{"compound": "TaNbAsP", "space_group": "Pc", "system": "(010) surface, 9.6 Å film", "method": "DFT (PBE)", "remark": "doubtful", "work function [eV]": 4.2}